First-principles data

monoclinic CaP<sub>2</sub>O<sub>4</sub>H<sub>4</sub> in C2/c, No. 15, F<sub>O</sub> (2-fold site), site fraction 1/16 by r2SCAN+D3(BJ) -> a 15.08 angstrom, b lattice parameter 5.641 angstrom, c-axis length 6.463 angstrom, mean dopant–nearest-neighbour distance 1.887 angstrom, atomic volume change ΔΩ/Ω<sub>0</sub> 0.045 %
tetragonal IrRh<sub>2</sub>Pt(110) surface in P4/mmm, No. 123, 9.6 Å slab by DFT (PBEsol) -> surface energy per unit area 2.87 J m⁻²
monoclinic SiGe in C2, No. 5, Sn<sub>Ge</sub> (site 2 of 3), site fraction 1/15 by DFT-LDA (remark: doubtful: it includes the strain energy of another functional's geometry) -> ΔE<sub>sub</sub> 0.28 eV
trigonal InCdGaF<sub>6</sub> in P312, No. 149, V<sub>F</sub><sup>0</sup>, calculated in a cell of 27 atoms by r2SCAN meta-GGA -> net magnetic moment of the simulation cell (spin only) 1 μB, highest spin moment of any atom 0.120 μB
trigonal Sc<sub>3</sub>GeS<sub>2</sub> in P-3m1, No. 164 by HSE06 hybrid DFT -> elastic tensor component C<sub>33</sub> 152.8 GPa, elastic tensor component C<sub>44</sub> 73.84 GPa, Voigt-Reuss-Hill Poisson ratio ν<sub>VRH</sub> 0.227
orthorhombic Au<sub>4</sub>InSnSb<sub>2</sub> in Fmmm, No. 69 by HSE06 hybrid DFT -> V/N 23.1 Å³/atom
tetragonal CoGa<sub>3</sub>(100) surface in P4<sub>2</sub>/mnm, No. 136, 12.4 Å slab by DFT (PBEsol) -> electron work function 4.54 eV
ScAlGe, (100) film, roughly 8 angstroms thick, using the ordered phase's crystallographic axes, outermost aluminum atoms replaced by gallium by WC -> calculated E<sub>gap</sub> 0.00 eV
orthorhombic Ge<sub>2</sub>Te<sub>2</sub>S(100) surface in Cmc2<sub>1</sub>, No. 36, 3.8 Å slab by DFT (PBEsol) -> ⟨d<sub>NN</sub>⟩ 2.465 angstrom, slab thickness d between the centres of the outermost atoms 2.580 angstrom, minimum interatomic distance 2.235 angstrom
CdHg2Zn2Te5 in R3m, (010) surface, 6.7 Å film by r2SCAN+SOC (remark: doubtful: it includes the strain energy of another functional's geometry) -> surface energy per unit area 0.23 J m⁻²
Hf8AlGa3S2 in P1 by PET-OMAD-S (machine-learned potential) -> V/N 18.5 Å³/atom
tetragonal BeTl<sub>2</sub>SiTe<sub>4</sub>(100) surface in I-42m, No. 121, 12.5 Å slab by HISS+SOC -> calculated minimum direct band gap 0.902 eV
MgIr4, (110) film, about 13 Å thick ({210} on the underlying cubic axes), with Cu for the outermost Ir by r2SCAN meta-GGA -> electron work function 4.92 eV
monoclinic Y<sub>4</sub>PtSe<sub>2</sub>S in P2/m, No. 10, Hf<sub>Y</sub> (next to 2 Pt, 1 S and 3 Se), site fraction 1/16 by r2SCAN+SOC (remark: doubtful: it includes the strain energy of another functional's geometry) -> ΔE<sub>sub</sub> 1.42 eV
orthorhombic Fe<sub>3</sub>PtPd<sub>2</sub> in Pmmm, No. 47, V<sub>Pd</sub><sup>0</sup>, calculated in a cell of 36 atoms by r2SCAN meta-GGA -> electronic DOS in a window of about ±0.4 eV centered on the Fermi energy 0.666 states/eV per atom, spin polarisation near the Fermi level -60.76 %, net magnetic moment of the simulation cell (spin only) 63.23 μB, highest spin moment of any atom 3.317 μB
orthorhombic Mn<sub>2</sub>Co<sub>3</sub>Al in Cmmm, No. 65 by DFT (PBEsol) -> B<sub>0</sub> 221 GPa